Simulation summary

crystal; space group; functional; result
tetragonal Zr4CoRu3; P4/mmm; r2SCAN + SOC; "magneto-crystalline anisotropy energy density K_MCA 0.010 MJ/m³; magneto-crystalline anisotropy energy E_MCA 0.0088 meV per magnetic atom"
tetragonal V4MnRh5; P4/mmm; r2SCAN + SOC; "magneto-crystalline anisotropy energy density K_MCA -0.063 MJ/m³; magneto-crystalline anisotropy energy E_MCA -0.011 meV per magnetic atom"
MnNi15Sn4; P4/mmm; r2SCAN + SOC; "magneto-crystalline anisotropy energy density K_MCA 0.0054 MJ/m³; magneto-crystalline anisotropy energy E_MCA 0.0014 meV per magnetic atom"
orthorhombic ZrNbCr; Imma; r2SCAN + SOC; "magneto-crystalline anisotropy energy density K_MCA 0.036 MJ/m³; magneto-crystalline anisotropy energy E_MCA 0.012 meV per magnetic atom"
Sc2Fe3Co; R-3m; r2SCAN + SOC; "magneto-crystalline anisotropy energy density K_MCA 0.044 MJ/m³; magneto-crystalline anisotropy energy E_MCA 0.0059 meV per magnetic atom"
monoclinic CrIrI6; C2; r2SCAN + SOC; "magneto-crystalline anisotropy energy density K_MCA 0.12 MJ/m³; magneto-crystalline anisotropy energy E_MCA 0.20 meV per magnetic atom"
BaAg2CrSe4; I222; r2SCAN + SOC; "magneto-crystalline anisotropy energy density K_MCA 0.13 MJ/m³; magneto-crystalline anisotropy energy E_MCA 0.17 meV per magnetic atom"
tetragonal Ti2FePdPt2Al2; P-4m2; r2SCAN + SOC; "magneto-crystalline anisotropy energy density K_MCA -0.54 MJ/m³; magneto-crystalline anisotropy energy E_MCA -0.39 meV per magnetic atom"
tetragonal Ti5FeZn4; P4/mmm; r2SCAN + SOC; "magneto-crystalline anisotropy energy density K_MCA -0.084 MJ/m³; magneto-crystalline anisotropy energy E_MCA -0.079 meV per magnetic atom"
tetragonal Y2TiMnSi2; P-4m2; r2SCAN + SOC; "magneto-crystalline anisotropy energy density K_MCA 0.23 MJ/m³; magneto-crystalline anisotropy energy E_MCA 0.17 meV per magnetic atom; net spin magnetization 0.09 T"
rhombohedral Rb3Sc3CrSe8; R-3m; r2SCAN + SOC; "magneto-crystalline anisotropy energy density K_MCA -0.033 MJ/m³; magneto-crystalline anisotropy energy E_MCA -0.086 meV per magnetic atom"
tetragonal Hf3MnRu2; P4/mmm; r2SCAN + SOC; "magneto-crystalline anisotropy energy density K_MCA -0.59 MJ/m³; magneto-crystalline anisotropy energy E_MCA -0.38 meV per magnetic atom"
tetragonal CrNi9Zn2; P4/mmm; r2SCAN + SOC; "magneto-crystalline anisotropy energy density K_MCA -0.094 MJ/m³; magneto-crystalline anisotropy energy E_MCA -0.015 meV per magnetic atom"
tetragonal Cr2Ni9Cu; P4/mmm; r2SCAN + SOC; "magneto-crystalline anisotropy energy density K_MCA 0.25 MJ/m³; magneto-crystalline anisotropy energy E_MCA 0.068 meV per magnetic atom; magnetic anisotropy field H_K 2.1 T; κ (magnetic hardness) 1.85; upper limit of the energy product 18 kJ/m³"
orthorhombic MgCoIn; Pmmm; r2SCAN + SOC; "magneto-crystalline anisotropy energy density K_MCA 0.26 MJ/m³; magneto-crystalline anisotropy energy E_MCA 0.095 meV per magnetic atom"
Co4PdIn5; P4/mmm; r2SCAN + SOC; "magneto-crystalline anisotropy energy density K_MCA 0.23 MJ/m³; magneto-crystalline anisotropy energy E_MCA 0.055 meV per magnetic atom"
tetragonal Ta2FePd; P4/mmm; r2SCAN + SOC; "magneto-crystalline anisotropy energy density K_MCA 2.49 MJ/m³; magneto-crystalline anisotropy energy E_MCA 0.95 meV per magnetic atom; magnetic anisotropy field H_K 26 T; κ (magnetic hardness) 7.47; upper limit of the energy product 11 kJ/m³"
orthorhombic V6MnAl; Amm2; r2SCAN + SOC; "magneto-crystalline anisotropy energy density K_MCA 0.058 MJ/m³; magneto-crystalline anisotropy energy E_MCA 0.0096 meV per magnetic atom"
trigonal Pd7Pt2; P-31m; r2SCAN + SOC; "magneto-crystalline anisotropy energy density K_MCA 1.64 MJ/m³; magneto-crystalline anisotropy energy E_MCA 0.15 meV per magnetic atom; magnetic anisotropy field H_K 12 T; κ (magnetic hardness) 4.27; upper limit of the energy product 23 kJ/m³"
monoclinic Ni2Pd5Au5; C2/m; r2SCAN + SOC; "magneto-crystalline anisotropy energy density K_MCA 0.058 MJ/m³; magneto-crystalline anisotropy energy E_MCA 0.034 meV per magnetic atom"
monoclinic Mn2Pd3Zn; P2/m; r2SCAN + SOC; "magneto-crystalline anisotropy energy density K_MCA 0.011 MJ/m³; magneto-crystalline anisotropy energy E_MCA 0.0031 meV per magnetic atom"
orthorhombic CaMnN2; Pnma; r2SCAN + SOC; "magneto-crystalline anisotropy energy density K_MCA 0.16 MJ/m³; magneto-crystalline anisotropy energy E_MCA 0.050 meV per magnetic atom"
rhombohedral LaNiRh4Sn2; R-3m; r2SCAN + SOC; "magneto-crystalline anisotropy energy density K_MCA -0.17 MJ/m³; magneto-crystalline anisotropy energy E_MCA -0.15 meV per magnetic atom"
orthorhombic TiV4Ga; Cmmm; r2SCAN + SOC; "magneto-crystalline anisotropy energy density K_MCA 0.0059 MJ/m³; magneto-crystalline anisotropy energy E_MCA 0.0008 meV per magnetic atom"